Simulation summary

Crystal, Space group, Case, Functional, Remark, Formation energy relative to that of off-center N on Al's site [eV], "Formation energy relative to that of N's most stable site (extreme Zr-rich limit, where a native defect costs no energy) [eV]", "Formation energy relative to that of N's most stable site (extreme Al-rich limit, where a native defect costs no energy) [eV]", Formation energy relative to that of N's most stable site (chemical potentials midway between their two extremes) [eV]
ZrAl, "Cmcm, no. 63", "vacancy–nitrogen defect pair (V(Al)–N(i)), in a hole beside the vacant site", RPBE, not checked against measurements, -0.08, 0.83, 2.02, 1.42